Computed values

Within r²SCAN on r²SCAN+rVV10 geometries, a surface O atom (bonded to Ga and In, and to Al of the adsorbate; 1.2 Å below the adsorbate-free surface's top heavy atom) beside the adsorbed product of the step O-H* + AlMe3 → O-AlMe2* + CH4 on amorphous InGaZnO4 surface at a coverage of 6.9 OH per nm² (coverage 0.86 per nm²) (remark: one small patch, and a learned potential made the glass; the surface is metastable, as it has a lower form; the product may have lower forms) is found to have a Bader atomic charge q(O) in the electronic ground state of -1.40 e and a final-state partial charge on O from Bader analysis, including the charge of the core hole of -0.83 e.

Within HSE06 + one-dimensional multiphonon theory, an O vacancy defect (Vac_{O}) in α-quartz silicon dioxide (P3221) (net spin 0 μB at charge 0 and 1 μB at charge -1) (remark: the same atoms are lower as another defect; from an extrapolated curve; such values missed their lab check badly, and real capture can be far faster) is found to have a direct nonradiative multiphonon electron capture cross section at T = 300 K, initial charge state 0 of 7.4e-23 cm², a direct nonradiative multiphonon electron capture cross section at T = 450 K, initial charge state 0 of 6.8e-21 cm², an electron capture coefficient Cn at 300 K by direct multiphonon capture, initial charge state 0 of 1.2e-15 cm³/s and an Eσ for electron capture near 300 K, initial charge state q = 0 of 0.34 eV.